{"formula": "NbBeSi", "sg": "P-62m", "xc": "r2SCAN", "mass density [g/cc]": 5.45, "cohesive energy [eV per atom]": 5.35, "density of states at the Fermi energy [per eV per atom]": 0.454}
{"formula": "ZrPdSb", "sg": "Pnma", "xc": "r2SCAN", "mass density [g/cc]": 8.97, "formation energy ΔE_cp relative to the most competing phases [meV/atom]": 29, "cohesive energy [eV per atom]": 4.92, "density of states at the Fermi energy [per eV per atom]": 0.41}